rev-vdW-DF2 run on atomic Cl on the Si-terminated C49-TiSi2(021) surface, axes a < c < b, 1.2 Cl atoms/nm², most stable site (remark: this method missed its lab check on pure metals; the real surface would probably be partly covered by its own adatoms) finished: adsorption energy (Cl taken from gaseous HCl minus ½ H2, negative if exothermic) = -1.43 eV
RPBE on rescaled rev-vdW-DF2 geometries run on F/Cu(110), F coverage 1.8 atoms/nm², lowest-energy site (remark: the same calculation in rev-vdW-DF2 missed its lab check on pure metals; has an imaginary mode, so a lower structure may lie near) finished: adsorption energy (F taken from gaseous HF minus ½ H2, negative if exothermic) = -0.34 eV
RPBE//r²SCAN+rVV10 run on clean AlSb(110), reaction As4(g) → As4* (adsorption of a growth species), 1.61 nm² cell (remark: not checked against measurements) finished: adsorption energy (negative if bound) = -0.02 eV
rev-vdW-DF2 run on F/W(100), F coverage 1.2 atoms/nm², lowest-energy site (remark: this method missed its lab check on pure metals) finished: adsorption energy (F taken from gaseous HF minus ½ H2, negative if exothermic) = -1.76 eV